GaAs(100)-(2×2), ending in As-S pairs, recoil ejection of AsS from the surface, kick along the outward normal to the group AsS as a whole with ligands that it shared with its neighbours, which has 2 As-Ga and 2 S-Ga bonds to the surface and whose As is outermost, 1.28 nm² cell at 0 K
functional: r2SCAN molecular dynamics
remark: not checked against measurements
outward kinetic energy left to the AsS once it has escaped (estimated after a recoil of 7.787 eV): 0.60 eV
outward kinetic energy left to the AsS once it has escaped (estimated after a recoil of 10.22 eV): 3.07 eV